First-principles data

AuCuInGaTe4 (space group I-4, No. 82)
functional: DFT (r2SCAN)
ρ_calc: 6.577 g/cm3
mean nearest-neighbour distance: 2.637 Å
lattice parameter a: 6.248 Å
lattice parameter c: 12.36 Å
Au-site bond length averaged over the 4 nearest neighbours: 2.741 Å

AgGaSe2 (space group C2, No. 5)
functional: DFT (r2SCAN)
ρ_calc: 5.610 g/cm3
mean nearest-neighbour distance: 2.488 Å
mean Ga–neighbor distance (4 nearest neighbors): 2.438 Å
experiment: AgGaSe2 (chalcopyrite, I-42d): density = 5.84 g/cm³ (X-ray)

Pt4Si3Ge (space group Pm, No. 6)
functional: DFT (r2SCAN)
ρ_calc: 12.61 g/cm3
mean nearest-neighbour distance: 2.425 Å
lattice parameter a: 5.665 Å
lattice parameter b: 3.626 Å
lattice parameter c: 6.008 Å
lattice parameter β (conventional cell): 90.19 degrees

NbTiGeSi3 (space group C2, No. 5)
functional: DFT (r2SCAN)
ρ_calc: 5.601 g/cm3
mean nearest-neighbour distance: 2.558 Å
lattice parameter a: 4.852 Å
lattice parameter b: 8.411 Å
lattice parameter c: 4.952 Å
lattice parameter β (conventional cell): 119.1 degrees

Ni8LiCu3 (space group P-3m1, No. 164)
functional: DFT (r2SCAN)
ρ_calc: 8.578 g/cm3
mean nearest-neighbour distance: 2.446 Å
lattice parameter a: 4.940 Å
lattice parameter c: 6.110 Å
mean Cu–neighbor distance (12 nearest neighbors): 2.486 Å
mean Li–neighbor distance (12 nearest neighbors): 2.497 Å

antifluorite Mg2C, ε_biax = +2.25% in the (110) plane
functional: DFT (r2SCAN)
ρ_calc: 2.437 g/cm3
mean nearest-neighbour distance: 2.349 Å
min. Mg–1NN distance: 2.349 Å
maximum first-shell Mg–neighbour separation r_max: 2.404 Å
lattice strain perpendicular to the (110) planes: -0.889 %
experiment: unstrained Mg2C (cubic, Fm-3m): density = 2.503 g/cm³

Ti3W (space group Amm2, No. 38)
functional: DFT (r2SCAN)
ρ_calc: 8.172 g/cm3
mean nearest-neighbour distance: 2.727 Å
lattice parameter a: 9.088 Å
lattice parameter b: 3.115 Å
lattice parameter c: 4.701 Å
W-site bond length averaged over the 14 nearest neighbours: 2.941 Å

BaGeF6 (space group R-3m, No. 166)
functional: hybrid DFT (HSE06)
ρ_calc: 4.777 g/cm3
mean nearest-neighbour distance: 1.930 Å
lattice parameter a: 7.380 Å
lattice parameter c: 7.162 Å
Ge-site bond length averaged over the 6 nearest neighbours: 1.803 Å
experiment: density = 4.56 g/cm³, a = 7.3, c = 7.11 Å (BaSiF6 type)

NaInO2 (space group R-3m, No. 166)
functional: DFT (r2SCAN)
ρ_calc: 5.700 g/cm3
mean nearest-neighbour distance: 2.261 Å
lattice parameter a: 3.241 Å
lattice parameter c: 16.32 Å
Na-site bond length averaged over the 6 nearest neighbours: 2.432 Å
experiment: a = 3.235, c = 16.35 Å (CsCl2I type)

Fe6PbSi (space group P4/mmm)
functional: DFT (PBEsol)
ρ_calc: 9.752 g/cm3
mean nearest-neighbour distance: 2.462 Å
lattice parameter a: 3.921 Å
lattice parameter c: 6.318 Å
Pb-site bond length averaged over the 14 nearest neighbours: 2.752 Å

BaAgGa3 (space group I-4m2, No. 119)
functional: DFT (r2SCAN)
ρ_calc: 6.612 g/cm3
mean nearest-neighbour distance: 2.834 Å
lattice parameter a: 4.559 Å
lattice parameter c: 10.98 Å
Ag-site bond length averaged over the 4 nearest neighbours: 2.683 Å

Cs4Au2BiSb (space group Amm2, No. 38)
functional: DFT (r2SCAN)
ρ_calc: 5.981 g/cm3
mean nearest-neighbour distance: 3.179 Å
lattice parameter a: 7.379 Å
lattice parameter b: 11.82 Å
lattice parameter c: 7.998 Å
Bi-site bond length averaged over the 2 nearest neighbours: 2.751 Å

Cs2HgSe2 (space group I4/mmm)
functional: DFT (PBEsol)
ρ_calc: 4.485 g/cm3
mean nearest-neighbour distance: 2.862 Å
lattice parameter a: 5.176 Å
lattice parameter c: 17.26 Å
Cs-site bond length averaged over the 5 nearest neighbours: 3.638 Å

Ba3Sc4O9 (space group R-3, No. 148)
functional: DFT (r2SCAN)
ρ_calc: 5.304 g/cm3
mean nearest-neighbour distance: 2.193 Å
lattice parameter a: 5.788 Å

alpha-WB
functional: DFT (r2SCAN)
ρ_calc: 15.63 g/cm3
mean nearest-neighbour distance: 2.102 Å
lattice parameter a: 3.130 Å
lattice parameter c: 16.89 Å
W-site bond length averaged over the 7 nearest neighbours: 2.348 Å
experiment: density = 16 g/cm³ (tetragonal, X-ray density), a = 3.1, c = 17 Å (tetragonal)

Hg2Zn3STe4 (space group R3m, No. 160)
functional: DFT (r2SCAN)
ρ_calc: 6.452 g/cm3
mean nearest-neighbour distance: 2.600 Å
lattice parameter a: 4.351 Å
lattice parameter c: 53.67 Å
Hg-site bond length averaged over the 4 nearest neighbours: 2.787 Å